DFT results

hybrid DFT (HSE06) run on Au3Hf2 (1 0 1) [P4/nmm], t_film = 10.2 Å finished: average DOS within approximately ±0.2 eV of the Fermi level = 0.412 states/eV per atom
HSE12s run on Ga2Rh3V (1 1 0) [P4/mmm], t_film = 6.0 Å finished: average DOS within approximately ±0.2 eV of the Fermi level = 0.470 states/eV per atom
MVS run on Ba2Mg6Sn3 (10-10) [P-62m], t_film = 7.6 Å finished: average DOS within approximately ±0.2 eV of the Fermi level = 0.251 states/eV per atom
DFT (r2SCAN) run on AlCu2Ni (1 0 0) [I4/mmm], t_film = 5.3 Å finished: average DOS within approximately ±0.2 eV of the Fermi level = 0.422 states/eV per atom
HISS run on BiHfZr (1 1 0) [I4mm], t_film = 13.2 Å finished: average DOS within approximately ±0.2 eV of the Fermi level = 0.616 states/eV per atom
r²SCAN-L run on BiIn4 [C2/m] finished: average DOS within approximately ±0.2 eV of the Fermi level = 0.462 states/eV per atom
HISS run on AlAu8 (1 0 0) [C2/m], t_film = 17.6 Å finished: average DOS within approximately ±0.2 eV of the Fermi level = 0.223 states/eV per atom
DFT (r2SCAN) run on B6MoZr2 (10-10) [P6/mmm], t_film = 9.3 Å finished: average DOS within approximately ±0.2 eV of the Fermi level = 0.297 states/eV per atom
hybrid DFT (HSE06) run on AlSc5Zn4 (1 0 1) [P4/mmm], t_film = 9.7 Å finished: average DOS within approximately ±0.2 eV of the Fermi level = 0.627 states/eV per atom
HSE03 run on In2La4O (1 0 0) [I4/mmm], t_film = 7.3 Å finished: average DOS within approximately ±0.2 eV of the Fermi level = 1.128 states/eV per atom
r²SCAN+rVV10 run on AuTi2 (0 0 1) [I4/mmm], t_film = 11.1 Å finished: average DOS within approximately ±0.2 eV of the Fermi level = 1.561 states/eV per atom
hybrid DFT (HSE06) run on AsOsZr (10-10) [P-62m], t_film = 17.0 Å finished: average DOS within approximately ±0.2 eV of the Fermi level = 0.377 states/eV per atom
DFT (LDA) run on Au2Sb (0001) [P63/mmc], t_film = 4.3 Å (remark: doubtful) finished: average DOS within approximately ±0.2 eV of the Fermi level = 0.638 states/eV per atom
hybrid DFT (HSE06) run on C3Nb4V2 (10-10) [P31m], t_film = 18.2 Å finished: average DOS within approximately ±0.2 eV of the Fermi level = 0.362 states/eV per atom
DFT (r2SCAN) run on CuMgSb (10-10) [P63mc], t_film = 3.7 Å finished: average DOS within approximately ±0.2 eV of the Fermi level = 0.234 states/eV per atom
hybrid DFT (HSE06) run on V [Fd-3m] finished: average DOS within approximately ±0.2 eV of the Fermi level = 1.097 states/eV per atom
hybrid DFT (HSE06) run on Ni2PdSn4 (0 0 1) [C2/m], t_film = 15.2 Å finished: average DOS within approximately ±0.2 eV of the Fermi level = 0.424 states/eV per atom
DFT-PBEsol run on CaCoGa4 [Pmma], (001) surface, 6.8 Å film finished: average DOS within approximately ±0.2 eV of the Fermi level = 0.860 states/eV per atom
rev-vdW-DF2 run on Al5PdRh4 (1 1 0) [P4/mmm], t_film = 4.2 Å finished: average DOS within approximately ±0.2 eV of the Fermi level = 0.620 states/eV per atom
hybrid DFT (HSE06) run on Ru5Pt4 [I4/mmm], (001) surface, 5.7 Å film finished: average DOS within approximately ±0.2 eV of the Fermi level = 0.785 states/eV per atom
DFT (r2SCAN) run on GeIrLaN, (100) thin film, roughly 10 angstroms thick, using the ordered phase's crystallographic axes, outermost iridium atoms replaced by ruthenium finished: average DOS within approximately ±0.2 eV of the Fermi level = 0.390 states/eV per atom
DFT (r2SCAN) run on AuGaZr (11-20) [P-6m2], t_film = 4.3 Å finished: average DOS within approximately ±0.2 eV of the Fermi level = 1.209 states/eV per atom
DFT-PBEsol run on AlMg3Sr4 (1 1 0) [P4/mmm], t_film = 5.7 Å finished: average DOS within approximately ±0.2 eV of the Fermi level = 0.961 states/eV per atom
DFT-PBEsol run on Al3AuY4 (1 1 0) [P4/mmm], t_film = 7.6 Å finished: average DOS within approximately ±0.2 eV of the Fermi level = 0.996 states/eV per atom